- PdK$_2$C$_2$(11-20) surface (No. 164), d$_{slab}$ = 5.2 Å: HSE06@PBE ionization energy 2.49 eV
- rock-salt PbS(110) surface, d$_{slab}$ = 8.3 Å: GGA-PBEsol mean distance to the nearest neighbour 2.732 Å, distance between the film's outermost nuclei 6.268 Å, shortest distance between two atoms 2.727 Å
- Sb$_2$S$_3$ (No. 166), 2D form, 3 layers thick: r2SCAN+D3(BJ) electron affinity 5.07 eV
- Ag$_3$SbSe$_3$ (No. 161): GGA-PBE lattice constant a 11.51 Å, lattice constant c 9.507 Å, density 6.236 g/cm³, mean distance to the nearest neighbour 2.570 Å, mean distance from Sb to its 3 nearest neighbours 2.645 Å
- LaRu2P2 (I4/mmm), (100) surface, 8.1 Å film: GGA-PBE surface energy 1.55 J/m²
- YCaNa$_3$Se$_4$ (No. 215), neutral vacancy on the yttrium sublattice, periodic cell with 36 atoms: r²SCAN net spin moment of the cell 3 μB, largest spin moment on one atom 0.308 μB
- Ta$_5$Si$_3$ (No. 69), neutral vacancy on the tantalum sublattice (4-fold site), periodic cell with 32 atoms: r²SCAN density of states within about 0.4 eV of the Fermi level 0.336 states/eV per atom
- ordered MoSe$_{0.5}$Te$_{1.5}$ (No. 156), neutral selenium on the molybdenum site (next to 3 Se and 3 Te), periodic cell with 24 atoms: rSCAN calculated gap between filled and empty levels 0.000 eV
- ordered Si$_{0.5}$Ge$_{0.25}$Sn$_{0.25}$(11-20) surface (No. 160), d$_{slab}$ = 6.1 Å, hydrogen termination: HSE calculated band gap 2.14 eV
- RuAg(11-20) surface (No. 187), d$_{slab}$ = 4.0 Å: r²SCAN calculated band gap 0.00 eV
- CdBiO2Br (P21/m), (010) surface, 8.4 Å film: r2SCAN+D4 ionization energy 6.55 eV
- RuO$_2$ (No. 136), neutral oxygen self-interstitial, 24-atom host supercell, Ru-rich regime: PET-OMAD-S (machine-learned potential) formation energy 4.37 eV
- Au (Fm-3m), (111) surface, 16.5 Å film: r2SCAN+D3(BJ) density of states within about 0.2 eV of the Fermi level 0.282 states/eV per atom
- ZnNa$_2$GeO$_4$(010) surface (No. 20), d$_{slab}$ = 7.7 Å: GGA-PBEsol mean distance to the nearest neighbour 1.888 Å, distance between the film's outermost nuclei 6.872 Å, shortest distance between two atoms 1.687 Å
- Suzuki-type Li6MgCl8 (Fm-3m), neutral Cl vacancy (6-fold site), 30-atom cell: GGA-PBEsol mean outward shift of the defect site's first shell of neighbours -0.019 Å, largest shift of a host atom 0.028 Å
- Al$_3$In$_3$SbP$_2$As$_3$ (No. 157): GGA-PBE (remark: doubtful) static dielectric constant 14.1
- Ni$_2$CoTeO$_6$ (No. 146), neutral nickel self-interstitial, periodic cell with 40 atoms: GGA-PBE (remark: doubtful) largest shift of a host atom 0.371 Å
- Rb2LiRhCl6 (P-3m1): PET-MAD-S 1.6 (machine-learned potential) volume 25.3 Å³ per atom
- ordered Hf$_{0.5}$Zr$_{0.25}$Ti$_{0.25}$O$_2$ (No. 6): GGA-PBEsol lattice constant a 5.699 Å, lattice constant b 3.393 Å, lattice constant c 7.281 Å
- ordered Mg$_{0.75}$Zn$_{0.25}$O(11-20) surface (No. 166), d$_{slab}$ = 7.6 Å: PET-OMAD-S (machine-learned potential) surface energy 2.12 J/m²
- ordered MgS$_{0.5}$Se$_{0.5}$(110) surface (No. 123), d$_{slab}$ = 8.0 Å: r²SCAN ionization energy 5.74 eV
- ordered PtS$_{0.8}$Se$_{1.2}$ (No. 1), neutral vacancy on the platinum sublattice (site 2 of 5), 30-atom supercell, referenced to the pure elements: MS2 (remark: doubtful: it includes the strain energy of another functional's geometry) formation energy 3.14 eV
- SiGe (Pm), neutral Si vacancy (site 3 of 4), 32-atom cell, Ge-rich: optB88-vdW (remark: doubtful: it includes the strain energy of another functional's geometry) formation energy 1.80 eV
- ordered Mg$_{0.25}$Cd$_{0.25}$Zn$_{0.5}$O (No. 6), nitrogen atom occupying an oxygen lattice site (next to 1 Cd, 2 Mg and 1 Zn), sublattice concentration 1/16: GGA-PBEsol (remark: doubtful) largest spin moment on one atom 0.432 μB
- K$_5$RbCl$_6$(010) surface (No. 12), d$_{slab}$ = 20.0 Å: HSE06@PBE calculated smallest direct gap 5.685 eV
- Si$_3$C (No. 156), neutral vacancy on the silicon sublattice (site 8 of 9), 36-atom host supercell, C-rich regime: r2SCAN+rVV10 (remark: doubtful: it includes the strain energy of another functional's geometry) formation energy 0.21 eV
- ordered W$_{0.75}$Mo$_{0.25}$Se$_{1.5}$Te$_{0.5}$ (No. 156), chromium atom occupying a tungsten lattice site (site 1 of 3), sublattice concentration 1/9: rev-vdW-DF2 (remark: doubtful) lattice constant a 3.355 Å, lattice constant c 26.58 Å, mean distance from the doped site to its 6 nearest neighbours 2.553 Å, change in volume per atom -0.575 %
- Mo3CP2 (R32), O substituting for C, 1 in 4: GGA-PBEsol density of states within about 0.4 eV of the Fermi level 0.541 states/eV per atom
- Cd6Te5Se (P31m), (10-10) surface, 13.9 Å film: GGA-PBEsol (remark: doubtful: it includes the strain energy of another functional's geometry) surface energy 0.24 J/m²
- BiVSe4 (P2/m), sheet, 2 layers: DFT-LDA work function 5.67 eV
- ordered Sc$_{0.5}$Al$_{0.5}$N(001) surface (No. 141), d$_{slab}$ = 8.4 Å: rev-vdW-DF2 ionization energy 4.02 eV
- Ni$_3$Co$_3$FePt (No. 99), at a (001) biaxial strain of -1.5%: GGA-PBE lattice constant a 3.540 Å, lattice constant c 7.363 Å